[a learned potential, quasi-harmonic to first order, on a structure that the potential relaxed and DFT didn't] tetragonal O24 Pt1 Sn8 Sr7 in P4mm: mean linear thermal expansion at 300 K by a learned potential = 7.3 10⁻⁶/K, mean linear thermal expansion from 300 to 1000 K by a learned potential = 8.6 10⁻⁶/K, mean Grüneisen parameter at 300 K by a learned potential = 1.42, thermal pressure coefficient at 300 K by a learned potential = 3.56 MPa/K, thermal expansion along a at 300 K by a learned potential = 7.8 10⁻⁶/K, thermal expansion along b at 300 K by a learned potential = 7.8 10⁻⁶/K